Crystal & Symmetry & System & Functional & Remark & Result \\
\hline
Nb3N2 & R-3c & - & PBEsol & - & DOS within ~0.2 eV of E$_F$ 0.510 states/eV per atom \\
germanium carbide & P2/m & neutral O in an interstitial position, 32-site supercell, μ_Ge at the Ge-rich limit & HSE06+D3(BJ) & doubtful: it includes the strain energy of another functional's geometry & energy of formation -2.2 eV \\
Sr2Ca2SiGe3N4 & Pm & - & LDA & doubtful: it includes the strain energy of another functional's geometry & formation energy from the elements -0.9 eV atom⁻¹ \\
(10$\bar{1}$0)-oriented ZnRhF$_6$ surface & R$\bar{3}$ & film thickness 5.8 Å & r2SCAN & - & average nearest-neighbour interatomic distance 1.901 Å; vertical distance between the film's topmost and bottommost nuclei 6.564 Å; minimum atomic pair distance r$_{min}$ 1.822 Å \\
RbMnI$_3$ & P$\bar{1}$ & Br-on-I substitution (4-fold site), 1 of 18 replaced & LDA & - & total spin moment m$_s$ of the cell 0.000 Bohr magnetons; max. atomic spin moment m$_s$ 4.462 Bohr magnetons \\
Zr$_2$TiVC$_4$ & R3m & - & PBEsol & - & DOS within ~0.2 eV of E$_F$ 0.323 states/eV per atom; polycrystalline shear modulus in the Voigt-Reuss-Hill approximation 180.0 GPa; Young's modulus (Voigt–Reuss–Hill average) 438.2 GPa; elastic constant C$_{11}$ 486.3 GPa; elastic constant C$_{12}$ 135.9 GPa; elastic constant C$_{13}$ 149.9 GPa \\
BaMnCO$_3$F$_2$ & P6$_3$/m & Cl-on-O substitution, 1 of 18 replaced & HSE06 & - & energy of substitution 4.8 eV \\
HfSnS$_3$Se & Imm2 & - & PET-OMAD-S (machine-learned potential) & - & lowest q = 0 optical phonon frequency ν$_{opt}$ (minus sign if imaginary) 41.51 cm⁻¹ \\
Sr3TiAl2O9 & P-3m1 & - & r2SCAN & doubtful: the average over energy may be far from the value at the Fermi level itself, and can even change the other way & DOS within ~0.4 eV of E$_F$ 0.537 states/eV per atom \\
ScRh4 & C2/m & Lu substituting for Sc, 1 in 6 & AM05 & doubtful: it includes the strain energy of another functional's geometry & energy of substitution 0.4 eV \\
Sr$_3$Mn$_2$O$_7$ & I4/mmm & neutral Mn-site vacancy, periodic cell with 48 atoms & PBEsol+DMFT & not the ground state & max. long-lived d moment (PM state) 2.933 Bohr magnetons; instantaneous d-shell moment (maximum over sites) 3.146 Bohr magnetons \\
ScZrNi$_2$ & Fm$\bar{3}$m & - & PBEsol & - & volume 16 Å³ per atom \\
Mg$_3$Rh$_3$In & R$\bar{3}$m & neutral Rh antisite on the Mg site, 28-atom supercell, elemental reference states & r2SCAN & - & energy of formation 2.0 eV \\
(100)-oriented BaSr$_2$Ga$_2$Si$_2$ surface & Immm & film thickness 10.4 Å & PBEsol & - & specific surface energy 0.9 J/m2 \\
Ta$_2$Co$_3$Cu$_3$ & Cm & - & HISS & - & DOS within ~0.2 eV of E$_F$ 0.299 states/eV per atom \\
TiVCrMn & P4mm & - & vdW-DF2 & doubtful: the cells may be in different spin or electronic states, so their differences needn't come from the stated change & DOS within ~0.2 eV of E$_F$ 0.956 states/eV per atom \\
(101)-oriented La$_2$Cu$_2$Ga surface & P4/mbm & film thickness 5.2 Å & WC & - & theoretical band gap E$_g$ 0.0 eV \\
(110)-oriented caesium silver iron chloride surface & Fm$\bar{3}$m & film thickness 14.3 Å & HSE06 & not the ground state & E$_{vac}$ − E$_{CBM}$ 4.9 eV \\
monazite-type CaSeO4 & P21/c & F substituting for O (site 4 of 4), 1 in 16 & r2SCAN & - & total spin moment m$_s$ of the cell 1 Bohr magnetons; max. atomic spin moment m$_s$ 0.257 Bohr magnetons \\
Ti$_2$Ta & P6/mmm & - & r2SCAN & - & formation energy from the elements 0.1 eV atom⁻¹ \\
La$_4$MnOSe$_6$ & P6$_3$mc & Sb-on-Se substitution (5-fold site), 1 of 12 replaced & r2SCAN & - & total spin moment m$_s$ of the cell 9 Bohr magnetons; max. atomic spin moment m$_s$ 4.339 Bohr magnetons \\
(100)-oriented Mg$_2$Cd$_3$S$_3$Se$_2$ surface & Imm2 & film thickness 6.2 Å & MACE-MPA-0 (machine-learned potential) & - & specific surface energy 0.4 J/m2 \\
Zn$_2$PBr & I$\bar{4}$2d & neutral Zn-site vacancy, 32-atom supercell, elemental reference states & PBEsol & - & energy of formation 1.4 eV \\
WTa$_6$ & C2/m & - & TM & - & theoretical band gap E$_g$ 0.0 eV \\